At the LDA level, BaMg3(10-11) (space group No. 194) (8.2 Å film) (remark: doubtful: it includes the strain energy of another functional's geometry) shows a surface energy of 0.48 J/m2. At the r²SCAN level, Co2NiW(100) (space group No. 139) (5.4 Å film) shows a surface energy of 3.44 J/m2. At the HSE06 level, BaMgO2(010) (space group No. 62) (5.2 Å film) (remark: doubtful: it includes the strain energy of another functional's geometry) shows a surface energy of 1.21 J/m2. According to WC, the (110) surface of W5Mo3 (space group P4/mmm) (8.9 Å film) (remark: doubtful: it includes the strain energy of another functional's geometry) has a surface energy of 3.54 J/m2. According to vdW-DF-C09, GaRh5Y6(001) (space group No. 71) (7.2 Å film) (remark: doubtful: it includes the strain energy of another functional's geometry) has a surface energy of 1.67 J/m2. At the r²SCAN level, AgIn4Zr5(101) (space group No. 123) (9.2 Å film) shows a surface energy of 1.66 J/m2. According to HISS+SOC, Br4Cs5H(001) (space group No. 139) (17.6 Å film) (remark: doubtful: it includes the strain energy of another functional's geometry) has a surface energy of 0.08 J/m2. According to PBEsol, CrMn2Si(110) (space group No. 225) (3.9 Å film) (remark: doubtful) has a surface energy of 2.72 J/m2. According to r2SCAN+rVV10, the (101) surface of V5MoMn4 (space group P4/mmm) (11.3 Å film) has a surface energy of 3.90 J/m2. According to r²SCAN, AlGa2Zr6(10-10) (space group No. 189) (13.0 Å film) has a surface energy of 1.90 J/m2. At the PBEsol level, nickel(001) (space group No. 225) (12.1 Å film) shows a surface energy of 2.62 J/m2. In experiments on Ni (Fm-3m), the mean surface energy is 1.73 J/m². At the PET-MAD-S 1.6 (machine-learned potential) level, the (110) surface of Ra2CaWO6 (space group Fm-3m) (6.0 Å film) shows a surface energy of 1.02 J/m2.